DFT results

CuPd4O5 in Ama2 by r2SCAN+U => largest atomic magnetic moment 0.63 μ_B, saturation magnetization 0.00 T, magnitude of the spin polarisation P at the Fermi energy 0.00 %, E(lowest non-FM order) − E(FM) -12 meV per magnetic atom
KMn7O12 in Im-3 by r²SCAN => largest atomic magnetic moment 3.34 μ_B, saturation magnetization 1.53 T, magnitude of the spin polarisation P at the Fermi energy 100 %, E(lowest non-FM order) − E(FM) 5 meV per magnetic atom
Cr2O6Ru in P4_2/mnm by r2SCAN+U => largest atomic magnetic moment 2.03 μ_B, saturation magnetization 0.26 T, magnitude of the spin polarisation P at the Fermi energy 100 %, E(lowest non-FM order) − E(FM) -121 meV per magnetic atom
Al19CrO30 in P1 by r2SCAN+U (remark: the magnetic order is undecided) => largest atomic magnetic moment 2.40 μ_B, saturation magnetization 0.08 T, E(lowest non-FM order) − E(FM) -1 meV per magnetic atom
HfNiO7Si2 in C2 by r2SCAN+U => largest atomic magnetic moment 1.74 μ_B, saturation magnetization 0.00 T, E(lowest non-FM order) − E(FM) -1 meV per magnetic atom
Ba3OSi in R-3 by r²SCAN (remark: the magnetic order is undecided) => largest atomic magnetic moment 0.23 μ_B, saturation magnetization 0.00 T, magnitude of the spin polarisation P at the Fermi energy 99 %, E(lowest non-FM order) − E(FM) 0.0 meV per magnetic atom
CoFe2Ni in P2/m by r²SCAN => largest atomic magnetic moment 3.09 μ_B, saturation magnetization 2.20 T, magnitude of the spin polarisation P at the Fermi energy 30 %, E(lowest non-FM order) − E(FM) 70 meV per magnetic atom
CuLi2Ni7O11Ti in P1 by r²SCAN => largest atomic magnetic moment 1.58 μ_B, saturation magnetization 0.00 T
MgV2N3 in R-3m by r²SCAN (remark: the magnetic order is undecided) => largest atomic magnetic moment 0.40 μ_B, saturation magnetization 0.00 T, magnitude of the spin polarisation P at the Fermi energy 0.00 %, E(lowest non-FM order) − E(FM) -2 meV per magnetic atom
Fe6CO2F18 in P-3m1 by r2SCAN+U+rVV10 => largest atomic magnetic moment 4.09 μ_B, saturation magnetization 0.00 T, E(lowest non-FM order) − E(FM) -113.2 meV per magnetic atom
HfTe2Ti5 in P-4m2 by r2SCAN+rVV10 (remark: the magnetic order is undecided) => largest atomic magnetic moment 0.39 μ_B, saturation magnetization 0.00 T, magnitude of the spin polarisation P at the Fermi energy 0.00 %, E(lowest non-FM order) − E(FM) -2 meV per magnetic atom
L10 manganese aluminum by r²SCAN => largest atomic magnetic moment 3.16 μ_B, saturation magnetization 0.00 T, magnitude of the spin polarisation P at the Fermi energy 0.00 %, E(lowest non-FM order) − E(FM) -47 meV per magnetic atom; vs measured: MnAl (L1_0, P4/mmm): saturation magnetisation 0.704 T (298 K); MnAl (τ, P4/mmm): ordered moment 1.94 μB (for Mn)
CoMn9N12Zn2 in Fmmm by r²SCAN => largest atomic magnetic moment 3.39 μ_B, saturation magnetization 0.00 T, magnitude of the spin polarisation P at the Fermi energy 0.00 %, E(lowest non-FM order) − E(FM) -80 meV per magnetic atom
N2NiTa in C2/m by r²SCAN (remark: the magnetic order is undecided) => largest atomic magnetic moment 0.89 μ_B, saturation magnetization 0.00 T, magnitude of the spin polarisation P at the Fermi energy 0.00 %, E(lowest non-FM order) − E(FM) -1 meV per magnetic atom
AlO6Re2 in P4_2/mnm by r²SCAN => largest atomic magnetic moment 0.53 μ_B, saturation magnetization 0.00 T, magnitude of the spin polarisation P at the Fermi energy 0.00 %, E(lowest non-FM order) − E(FM) -16 meV per magnetic atom
MoNaO2 in P6_3/mmc by r2SCAN+U => largest atomic magnetic moment 1.76 μ_B, saturation magnetization 0.00 T, E(lowest non-FM order) − E(FM) -120 meV per magnetic atom
NiTc3V4 in Im-3m by r²SCAN => largest atomic magnetic moment 0.65 μ_B, saturation magnetization 0.25 T, magnitude of the spin polarisation P at the Fermi energy 27 %, E(lowest non-FM order) − E(FM) -14 meV per magnetic atom
γ′-Co3Ta by r²SCAN => largest atomic magnetic moment 0.84 μ_B, saturation magnetization 0.45 T, magnitude of the spin polarisation P at the Fermi energy 92 %, E(lowest non-FM order) − E(FM) 25 meV per magnetic atom
MnCr2O4 in Fd-3m by r2SCAN+U => largest atomic magnetic moment 4.02 μ_B, saturation magnetization 0.15 T, E(lowest non-FM order) − E(FM) -25 meV per magnetic atom; vs measured: saturation moment per atom 0.171 μB (spinel, 4 K)
Mn6O12W in R-3 by r²SCAN => largest atomic magnetic moment 3.29 μ_B, saturation magnetization 0.00 T, E(lowest non-FM order) − E(FM) -4 meV per magnetic atom
Li2NaO8Ti4 in P-4m2 by r²SCAN => largest atomic magnetic moment 0.33 μ_B, saturation magnetization 0.00 T, magnitude of the spin polarisation P at the Fermi energy 0.00 %, E(lowest non-FM order) − E(FM) -7 meV per magnetic atom
CTa3V3 in P4/mmm by r²SCAN => largest atomic magnetic moment 0.69 μ_B, saturation magnetization 0.00 T, magnitude of the spin polarisation P at the Fermi energy 0.00 %, E(lowest non-FM order) − E(FM) -7 meV per magnetic atom
FeNi8 in I4/mmm by r²SCAN => largest atomic magnetic moment 3.11 μ_B, saturation magnetization 1.05 T, magnitude of the spin polarisation P at the Fermi energy 58 %, E(lowest non-FM order) − E(FM) 57 meV per magnetic atom
ScZr in R-3m by r2SCAN+D4 => largest atomic magnetic moment 0.10 μ_B, saturation magnetization 0.00 T, magnitude of the spin polarisation P at the Fermi energy 0.00 %, E(lowest non-FM order) − E(FM) -6 meV per magnetic atom